At the PBEsol on HSE06 geometries level, a vanadium dopant on an indium site in bixbyite indium(III) oxide (charge +1, spin 1/2, on the In site with 6 O at a mean 2.19 Å, about C2 symmetry, nucleus: In with 6 O at 2.17 to 2.27 Å, 3.78 Å from the atom with the most spin, mean of 2 alike) (remark: rough, as it's sensitive to the k-mesh; the isotropic part lacks core polarization) shows a Fermi contact hyperfine parameter a of ¹¹⁵In of 9.96 MHz and a b(¹¹⁵In) (A∥ = a + 2b) of 0.48 MHz.